DFT results

* monoclinic Ca$_{2}$Ni$_{2}$Ge (C2/c): DFT (r2SCAN) formation energy from the elements -0.41 eV atom⁻¹
* rhombohedral Na$_{2}$AgTlF$_{6}$ (R3), In-on-Tl substitution, 1 in 4: DFT-LDA (remark: doubtful) calculated maximum gap around the Fermi energy 1.229 eV
* Sr2CuGa (R3m), (11-20) surface, 8.7 Å film: PET-MAD-S 1.6 (machine-learned potential) surface formation energy 0.68 J m-2
* tetragonal Ta$_{4}$CoAl(101) surface (P4/mcc), 7.8 Å film: DFT (PBEsol) surface formation energy 2.84 J m-2
* Y3Ru3Ga8 (C2/m), Pt substituting for Ru (4-fold site), 1 in 6: hybrid DFT (HSE06) substitutional energy -1.36 eV
* monoclinic CaFeO$_{2}$Cl(100) surface (C2/m), 14.1 Å film: hybrid DFT (HSE06) (remark: not the ground state) electron affinity (EA) 4.72 eV
* tetragonal Y$_{2}$ScInN (P4/mmm): DFT (r2SCAN) ρ 5.612 g/cm³, mean distance to the closest neighbouring atom 2.522 angstrom, average distance from Sc to its 2 nearest neighbors 2.257 angstrom, average distance from Y to its 2 nearest neighbors 2.400 angstrom
* YHBrI (P63mc), Cl substituting for Br, 1 in 8: DFT-LDA calculated maximum gap around the Fermi energy 2.986 eV, calculated HOMO-LUMO energy gap ΔE$_{HL}$ 2.986 eV
* monoclinic ordered SnS$_{1.5}$Se$_{0.5}$ (C2), Te-on-S substitution (site 2 of 2), 1 in 18: PET-OMat-S (machine-learned potential) substitutional energy 0.38 eV
* ScPtSn, (10-10) film, about 8 Å thick, with Pd for the outermost Pt: DFT (r2SCAN) DOS near E$_{F}$ (about ±0.2 eV) 0.764 states/eV per atom
* trigonal Sr$_{3}$NbAl$_{2}$O$_{9}$ (P-3m1), neutral vacant Sr site (site 2 of 2), 45-atom cell, from the pure elements: PET-OMat-S (machine-learned potential) formation energy E$_{f}$ 8.40 eV
* orthorhombic BaAl$_{2}$S$_{2}$Se$_{2}$ (Cccm), As-on-Se substitution, 25% As: DFT (r2SCAN) net magnetic moment of the simulation cell (spin only) 1 μ_B, largest on-site spin moment 0.416 μ_B
* SrTiF6 (R-3m), (11-20) surface, 10.7 Å film: DFT (PBEsol) valence band maximum below the vacuum level 9.30 eV
* orthorhombic Fe$_{2}$Co$_{5}$Si (Pbam), neutral antisite Si on the Fe sublattice, 32-atom cell: hybrid DFT (HSE06) DOS near E$_{F}$ (about ±0.4 eV) 0.294 states/eV per atom, spin polarization P close to the Fermi level -19.62 %, net magnetic moment of the simulation cell (spin only) 52.02 μ_B, largest on-site spin moment 3.270 μ_B
* Cs2LiFeCl6 (Fm-3m), (110) surface, 14.1 Å film: r2SCAN+rVV10 (remark: not the ground state) total magnetic moment per atom 0.50 Bohr magnetons per atom
* TaPt2 (Cmcm), (001) surface, 7.1 Å film: hybrid DFT (HSE06) DOS near E$_{F}$ (about ±0.2 eV) 0.423 states/eV per atom
* trigonal LaAuAs (P3m1), neutral antisite As on the Au sublattice, 27-atom cell: DFT (PBEsol) (remark: doubtful: a reported test of magnetic order or of stability may not show what is said of it) DOS near E$_{F}$ (about ±0.4 eV) 0.410 states/eV per atom
* rhombohedral BaZrP$_{2}$ (R-3m): hybrid DFT (HSE06) (remark: doubtful: it includes the strain energy of another functional's geometry) formation energy from the elements -1.31 eV atom⁻¹
* L12 CoPt$_{3}$: PBEsol+DMFT largest lasting magnetic moment of any d shell in the paramagnetic regime 1.677 μ_B, largest equal-time local magnetic moment of any d shell 1.951 μ_B
* MgZn2P2 (P-3m1), (11-20) surface, 5.9 Å film: DFT (PBEsol) electron affinity (EA) 4.35 eV
* orthorhombic In$_{5}$AlAs$_{3}$Sb$_{3}$(110) surface (Amm2), 8.2 Å film: DFT (PBEsol) mean distance to the closest neighbouring atom 2.766 angstrom, film thickness t from the outermost nuclear positions 6.870 angstrom, min. internuclear distance 2.701 angstrom
* trigonal Sr$_{2}$CdO$_{3}$(10-10) surface (P-3m1), 12.3 Å film: hybrid DFT (HSE06) calculated electronic band gap 2.63 eV
* SrCu4Ga4 (I4/m), (100) surface, 8.3 Å film: HISS calculated electronic band gap 0.00 eV
* tetragonal AuInTe$_{2}$ (I-42m): DFT (PBEsol) formation energy from the elements -0.17 eV atom⁻¹